Calculated properties

non-crystalline In-Ga oxide of metal composition In:Ga = 1:5, O atom (bonded to 1 In and 3 Ga; to 1 In and 2 Ga without the defect; 3.89 Å from the defect) at an O vacancy (charge +2; the missing O was bonded to 3 Ga; nearest metals Ga at 2.1 Å, Ga at 2.3 Å, Ga at 2.7 Å, Ga at 2.7 Å and Ga at 3.8 Å) by r2SCAN (remark: such values missed their lab check; a learned potential made the glass) → NQCC C_Q for ¹⁷O -1.85 MHz, ηQ 0.56
amorphous In-Ga-Zn oxide (In:Ga:Zn = 2:3:1), O atom (bonded to 2 Ga and 1 Zn; 2.76 Å from the defect) at interstitial H (charge -1; as a hydroxyl; nearest metals Zn at 2.3 Å, Ga at 2.5 Å, In at 2.7 Å, In at 3.0 Å and Ga at 3.1 Å) by r2SCAN (remark: such values missed their lab check; a learned potential made the glass; it may ionize in a larger cell; metals trap two of the electrons, and in HSE06 such forms are almost never as stable as charge +1; includes a lasting rearrangement of the glass) → NQCC C_Q for ¹⁷O 5.01 MHz, ηQ 0.43
amorphous In-Ga oxide (In:Ga = 2:1), O atom (bonded to 3 In and 1 Ga; 3.63 Å from the defect) at an O vacancy holding two H (charge 0; as two H on metals; the missing O was bonded to 1 In and 2 Ga; nearest metals Ga at 1.9 Å, Ga at 2.0 Å, In at 2.5 Å, In at 3.1 Å and In at 3.3 Å) by LAK on r2SCAN geometries (remark: such values missed their lab check; a learned potential made the glass) → NQCC C_Q for ¹⁷O 1.92 MHz
amorphous In-Ga-Zn oxide (In:Ga:Zn = 1:4:1), O atom (bonded to 2 In and 1 Ga; 2.52 Å from the defect) at an O vacancy (charge +2; the missing O was bonded to 1 In and 2 Ga; nearest metals In at 1.8 Å, Ga at 2.2 Å, Ga at 2.5 Å, In at 3.2 Å and Ga at 3.5 Å) by LAK on r2SCAN geometries (remark: such values missed their lab check; a learned potential made the glass; includes a lasting rearrangement of the glass) → NQCC C_Q for ¹⁷O 6.36 MHz